We ran TASK on an O vacancy near the interface of amorphous Al2O3 on amorphous SiO2 (2.6 Å into the amorphous Al2O3 from interface 1) (remark: one site in one model; a metastable level in HSE06; includes a wider rearrangement of the stack; a lower structure may be missing; the same calculation in HSE06 missed its lab check) and found that its thermodynamic charge-state transition energy (+2/+1) measured from the valence band top of amorphous Al$_2$O$_3$ is 3.58 eV.